Computed values

crystal  space group  case  functional  remark  result
monoclinic ordered Ga<sub>0.125</sub>Al<sub>0.875</sub>N  Cm, no. 8  point defect Re<sub>Al</sub>, ordered alloy, 4b site with 4 N nearest neighbors at an average distance of 1.89 Å, chemical potentials set to those of the pure elements  rev-vdW-DF2 with HSE06 band edges  not checked against measurements  formation energy with Fermi level in mid gap 6.67 eV; most stable charge with Fermi level in mid gap 1 e
Ru(0001)-(2×2) with 0.25 ML of O in hcp sites  -  surface O atom (bonded to 3 Ru, and to Hf of the adsorbate; 0.1 Å above the adsorbate-free surface's top heavy atom) beside intact adsorbed Hf(NEt2)4, coverage = 0.57/nm2  r2SCAN+rVV10  -  shortest bond length O-Ru 2.07 Å; longest bond length O-Ru 2.08 Å; bond length O-Hf (to the adsorbate) 2.28 Å
PtSe<sub>2</sub> under SnSSe (S-Sn-Se from the bottom), AbC BaC-stacked bilayer  -  bottom-up stacking notation, uppercase anions, strained into a commensurate 1×1 cell  optB86b-vdW  not checked against measurements  electrostatic potential step (vacuum above minus below) 188.2 mV; interlayer shear mode of rigid layers 16.8 cm-1; interlayer breathing mode of rigid layers 28.3 cm-1
gas-phase oxidative-addition pathway from Ru(CO)<sub>4</sub> + HF to RuHF(CO)<sub>4</sub>  -  -  PW6B95-D3(BJ)//ωB97X-D3(BJ)  the same calculation in ωB97M-V missed its lab check on activation energies  activation enthalpy at 298 K (from separated reactants, singlet path) 76.5 kJ/mol
amorphous oxide of Ga and Zn in the atomic ratio 5:1  -  O atom (bonded to 3 Ga; 2.26 Å from the defect) at an O vacancy (charge +2; the missing O was bonded to 3 Ga; nearest metals Ga at 1.8 Å, Ga at 2.0 Å, Ga at 2.4 Å, Ga at 3.2 Å and Ga at 3.2 Å)  LAK on r2SCAN geometries  such values missed their lab check; a learned potential made the glass  quadrupole coupling C_Q of ¹⁷O 4.87 MHz
bare Mo(110) surface  -  Se atom (bonded to 2 H, and to 2 Mo of the surface) of intact adsorbed H2Se, coverage = 0.89/nm2  RPBE ΔSCF on r2SCAN+rVV10 geometries  not checked against measurements; at best metastable, as a reacted form is lower  core-level Se 3d5/2 binding-energy shift (relative to Se bonded to 2 H in gaseous H2Se, after adding the adsorbate-free surface's work function) -1.83 eV
P-vacancy defect near the interface of a pseudomorphically strained In<sub>0.5</sub>Ga<sub>0.5</sub>As epilayer on InP(001)  -  interface 1, 2.3 Å into InP, 4×In coordination  HSE06 hybrid DFT  one site in one model; one charge is only metastable; this method missed its lab check  vertical level above valence band of In0.5Ga0.5As (charge +3 to +2) 0.45 eV; relaxation energy after the vertical transition (charge +3 to +2) 0.46 eV; mass-weighted displacement ΔQ between the charge states (+3/+2) 7.7 amu^½ Å
rock salt Al0.67Sc0.33N with Si on 2.08% of the cation sites and C on 2.08% of the anion sites  -  stress-free, one quasi-random Al31Sc16SiCN47 cell  r2SCAN+rVV10  this method missed its lab check  energy relative to the wurtzite phase 128.8 meV per formula unit
freestanding Hf<sub>0.5</sub>Zr<sub>0.5</sub>O<sub>2</sub> membrane with (111) faces and 6 cation layers, derived from the polar oIII polymorph (Pca2_1)  -  polarization parallel to c, Hf and Zr on alternate planes, 1×2 cell, 2 × (OH⁻ added at the polarization's positive face, H⁺ added at its negative face), 2 La substituting Hf and 1 O vacancy per 91 Å² cell, dopants in the middle layers of the film  r2SCAN+rVV10  not checked against measurements; sensitive to the arrangement of H; its sign can depend on which middle layer the dopants took  change on doping in the vacuum-level step (polarization's positive face minus polarization's negative face) -0.01 eV
a-HfO<sub>2</sub> with each replaced O exchanged for 2 F, 7.5 per nm², starting from the bare surface  -  recoil ejection of HfF5 from the surface, kick along the outward normal to the entire HfF<sub>5</sub> group with the ligands it shares with neighbours, 2 Hf–F and 4 F–Hf surface bonds, Hf 1.82 Å beneath the top atom, cell area 1.19 nm², 0 K  r2SCAN meta-GGA  a learned potential made the glass; on a coarse k-mesh that may miss the band edges  calculated band gap of the slab (before the kick) 4.57 eV
initially bare β-Si3N4(10-10), then modified (added HF: 0.8 per nm²)  -  recoil ejection of SiF from the surface, whole SiF group kicked along the outward surface normal, 3 Si–N bonds to the surface, group's Si atom 1.58 Å below the topmost atom, 1.32 nm² cell, 0 K  r2SCAN meta-GGA  not checked against measurements  frozen-atom removal energy (to take neutral SiF far away with every atom frozen) 12.45 eV
ordered Hf<sub>0.5</sub>Zr<sub>0.5</sub>O<sub>2</sub>  P2<sub>1</sub>, no. 4  point defect Br<sub>O</sub>, ordered alloy, 2a site coordinated by 2 Zr, 1 Hf and 1 O at an average distance of 2.21 Å  DD-RSH-CAM  the carriers may be the host's own; a charge may not be stable; this method missed its lab check on levels  emission width at 300 K (hole capture at charge 0) 0.60 eV
the aqueous cleavage of the Sn-O bond of Sn(CH3)2(OH)-OSn(OH)2CH3 (a cluster model of a tin-oxo resist) by H2O2 (keeping its O-O bond)  -  3 further explicit waters, etchant at 1 mol/L, a path on which the metal first binds the new group  LC-ωPBE-D3(BJ)/SMD//B3LYP-D4  this method missed its lab check; no saddle was found, so a constrained structure stands in for it; includes the metal's uptake of water; the metal may hold too few waters; forms with a further bridge, which can be much lower, were left out  Gibbs energy of the second transition state relative to the separated reactants (Sn-O breaks, 25 °C) 13.9 kJ/mol
N<sub>2</sub> adsorbed on the bare (100) facet of Cu  -  intact molecule, surface coverage 0.99 nm^-2  rev-vdW-DF2  the same calculation in r2SCAN+rVV10 missed its lab check  adsorption energy (negative if bound) -0.15 eV
C  Fd-3m  As on C's site next to a vacancy of C, net spin 1 μB at charge 0 and 0 μB at charge -1  HISS  such values missed their lab check  vertical emission energy if radiative (electron capture at charge 0) 4.38 eV; vertical photoionization energy (electron release from charge -1) 4.57 eV; vertical emission energy if radiative (hole capture at charge -1) 1.45 eV; vertical photoionization energy (hole release from charge 0) 1.64 eV
cubic Al<sub>2</sub>Pt  Fm-3m, no. 225  Mn dissolved, Δμ<sub>i</sub> ≤ 0 and vacancy E<sub>f</sub> ≥ 0 as the only bounds on the rich limits, no limits from other compounds  RPBE on r2SCAN geometries  the same calculation in r2SCAN missed its lab check  equilibrium activation energy of diffusion by Al vacancies, from its most stable site (Pt-rich) 1.69 eV; equilibrium activation energy of diffusion by Al vacancies, from its most stable site (Al-rich) 3.66 eV
reaction Ni(EtCp)* → Ni(cyclo[C(CHCH3)CHCHCHCH])* + H* on Al-terminated Ni2Al3(10-11)  -  -  harmonic transition-state theory on RPBE//rev-vdW-DF2  -  log10 of the forward rate constant in s⁻¹ (200 °C) 2.7; log10 of the forward rate constant in s⁻¹ (300 °C) 4.5; log10 of the forward rate constant in s⁻¹ (400 °C) 5.8; log10 of the backward rate constant in s⁻¹ (300 °C, per site at unit coverages) 3.7
hydroxylated anatase TiO<sub>2</sub>(001) at a terminal OH coverage of 4.7 nm⁻²  -  C atom (in C4H9O; bonded to O and 3 C) of the adsorbed product of the step OH* + tBuOH → OtBu* + H2O, coverage = 0.78/nm2  r2SCAN ΔSCF on r2SCAN+rVV10 geometries  not checked against measurements; the real surface's full reconstruction is left out; the product may have lower forms  core-level C 1s binding-energy shift (relative to C bonded to O and 3 C in gaseous tBuOH) -0.40 eV; initial-state part of the C 1s shift (relative to C bonded to O and 3 C in gaseous tBuOH) 1.00 eV; final-state (screening) part of the C 1s shift (relative to C bonded to O and 3 C in gaseous tBuOH) -1.40 eV
non-crystalline HfO<sub>2</sub> on top of a single WS<sub>2</sub> monolayer  -  O atom (bonded to 1 O at 1.46 Å and 3 Hf at 2.09 to 2.29 Å; 1.5 Å from the defect's centre; 2.4 Å into the amorphous HfO2 from the interface) at an O dangling bond (backed by three Hf) (charge +1; 1.5 Å into the amorphous HfO2 from the interface) in a stack  HSE06 on HSE06+D3(BJ) geometries  one small model of the interface; the defect has rebonded away from its first site  intrinsic-atomic-orbital (IAO) charge of O (ground state) -0.42 e
Hf-substituted wurtzite ZnO (cation-site fraction 2.08%) with compensating cation vacancies (cation-site fraction 2.08%)  -  zero pressure, single Zn<sub>46</sub>HfO<sub>48</sub> SQS realization, uniform (no nucleation or domain walls) switching through the layered hexagonal structure  DFT-LDA  not checked against measurements  switching barrier 91.0 meV per formula unit; energy of the reversed state relative to the start, with the dopants left in place 0.1 meV per formula unit; spontaneous polarization (half the charge switched along c) 83.3 μC/cm²
tetragonal AlTiN<sub>2</sub>  I4<sub>1</sub>/amd, no. 141  point defect Br<sub>i</sub>, lowest-energy site, Br referenced to gas-phase Br<sub>2</sub>  RPBE on rescaled r2SCAN geometries  not checked against measurements; the small cell strains the interstitial, raising its energy  solution energy (without zero-point energy) 9.52 eV; solution energy (with zero-point energy from r2SCAN) 9.56 eV
interstitial H near the interface of SiO2 on Si(111)  -  3.4 Å into the amorphous SiO2 from interface 1, bonded to 1 O at charge +1, bonded to 1 Si at charge -1  HSE06 hybrid DFT  one site in one model; includes a wider rearrangement of the stack; its rebonding leaves an atom further out short of a bond; this method missed its lab check  transition level above valence band of Si (+1/-1) 1.12 eV; transition level below conduction band of Si (+1/-1) 0.01 eV; transition level above valence band of amorphous SiO2 (+1/-1) 4.66 eV; transition level below conduction band of amorphous SiO2 (+1/-1) 2.81 eV
beta-Ga<sub>2</sub>O<sub>3</sub>  -  nearest-neighbor Mg<sub>Ga</sub>–Hf<sub>Ga</sub> pair, charge +1, spin 1/2, on the Ga site with 6 O at a mean 2.00 Å and the Ga site with 6 O at a mean 2.00 Å, about C1 symmetry, nucleus: Hf with 6 O at 1.97 to 2.18 Å, part of the defect, 4.8 Å from the atom with the most spin  DD-PBE0 on HSE06 geometries  -  net spin on the atom (in its Voronoi cell) 0.000 electrons
•As(Ga2As) dangling bond near the Al<sub>2</sub>O<sub>3</sub>/GaAs(001) interface with As termination  -  1.2 Å into the GaAs from interface 1, the upper As-terminated (001) face of GaAs against Al2O3, total charge 0, reaction: As• + HF → As-F + H  r2SCAN meta-GGA  one path at one site in one model; the released atom ends up bonded, not free; an end point may not be fully relaxed; more than one step, with one saddle converged; the path dips below its start; not checked against measurements  forward barrier 2.01 eV
Cl_O defect in a-In-Zn-O (In/Zn = 1/5)  -  average over sites  HISS  a learned potential made the glass; not checked against measurements; the sites that gave a value needn't be typical  reaction energy of filling the O vacancy (negative if favourable) (from ½Cl2, charge 0 when empty and +1 when filled, Fermi level at the conduction band minimum) -2.36 eV; reaction energy of filling the O vacancy (negative if favourable) (from ½Cl2, charge +2 when empty and +1 when filled, Fermi level at the conduction band minimum) -2.71 eV
SiH2(NHtBu)2 adsorbed on bare wurtzite ZnO(10-10)  -  intact molecule, surface coverage 0.54 nm^-2  ωB97M-V//r2SCAN+rVV10  not checked against measurements; at best metastable, as a reacted form is lower in r2SCAN+rVV10  adsorption energy (negative if bound) -3.08 eV
aqueous-phase scission of the tantalum–oxygen bond in TaO(OH)<sub>2</sub>-OTaO(OH)<sub>2</sub> (a molecular model for Ta<sub>2</sub>O<sub>5</sub>) by the HF<sub>2</sub>⁻ ion  -  with 2 more explicit water molecules and 1 mol dm⁻³ etchant, entering group attaches to the metal first, not the most favourable route found  ωB97M-V/SMD//B3LYP-D4  this method missed its lab check; the vibrations don't confirm a saddle; the metal has fewer neighbors than in many solids, so may react far more easily than its film; the metal may hold too few waters; ωB97M-V's barriers on metals are below measured ones; forms with a further bridge, which can be much lower, were left out  Gibbs energy barrier at 25 °C (largest rise from the reactants or any minimum reached first) 72.0 kJ/mol
reaction 11/8 Mo5Si3(s) + MoO2Cl2(g) → 21/8 Mo3Si(s) + SiO2(s) + 1/2 SiCl4(g)  -  -  rev-vdW-DF2  this method missed its lab check, putting depositions too far uphill  electronic reaction energy -3.89 eV; reaction free energy with each gas at 1 bar (200 °C) -3.12 eV; reaction free energy with each gas at 1 bar (300 °C) -2.97 eV; reaction free energy with each gas at 1 bar (400 °C) -2.83 eV
diffusion of the interstitial H along the coincidence interface of RuAl(110) with O-terminated α-quartz SiO2(0001)  -  domain-matched at 10:6 surface unit cells, 0° twist, SiO<sub>2</sub> carrying strains of 1.1% and -1%  DFT (PBEsol)  the same calculation in r2SCAN missed its lab check; an idealized interface; some host atoms leave their sites in the lowest form; not relaxed in its magnetic state; the interface was relaxed in a higher electronic state  segregation energy from the same defect in bulk RuAl (negative if bound) -1.02 eV
C_1 on clean InP(110)  -  -  r2SCAN+rVV10  this method missed its lab check on barriers; the adatom is only metastable, as it can enter the surface; a lower route may have been missed; a lower site may have been missed; the adatom is metastable, as it's lower once it enters or rearranges the surface; it may sink or react before it hops  hopping diffusion barrier in the easiest direction 1.124 eV
free-standing (001) slab of tetragonal (P42/nmc) ZrO<sub>2</sub> with 6 cation layers  -  3.6 × 3.6 × 5.2 Å cell setting, each surface with 1 × (2 N in place of 3 O) per 26 Å² cell  LDA on r2SCAN+rVV10 geometries  not checked against measurements; the bare film is only metastable; it may have no barrier to the lower form; only metastable  energy change from the bare film (per 3 O replaced by 2 N, taking up NH3 and giving off H2O, negative if favorable) 5.768 eV
As dangling bond (back-bonds to one As, one Ga and one In) near Al<sub>2</sub>O<sub>3</sub> on In<sub>0.5</sub>Ga<sub>0.5</sub>As(001) with an As-terminated surface  -  1.3 Å into the In0.5Ga0.5As from interface 1, the upper As-terminated (001) face of In0.5Ga0.5As against Al2O3, total charge 0, reaction: among the atoms of As-H + HCl, a step that breaks As-H and As-H and forms H-H  RPBE  one path at one site in one model; a more direct path may be much lower; not checked against measurements  forward barrier 1.65 eV; reverse barrier 1.07 eV